Calculated properties

r2SCAN meta-GGA predicts that Mg4PtCuGe2 (space group P-6m2) has an enthalpy of formation of -0.31 eV atom⁻¹. r2SCAN meta-GGA predicts that Ti4Cr4C3N (space group I4mm) has an enthalpy of formation of -0.75 eV atom⁻¹.